First-principles data

rev-vdW-DF2 run on chalcopyrite AGS in I-42d, (1 1 0)-oriented surface, 8.0 Å film finished: VBM depth below vacuum = 6.15 eV
r2SCAN+D3(BJ) run on ordered GaTe0.5Se0.5 in P63mc, atomically thin sheet, 4 layers (remark: doubtful) finished: VBM depth below vacuum = 5.67 eV
HSEsol run on Al2PAs in R3m, (11-20) surface, 9.9 Å film finished: VBM depth below vacuum = 5.98 eV
PBE run on scheelite-type BaWO4 in I41/a, (001) surface, 12.9 Å film finished: VBM depth below vacuum = 6.92 eV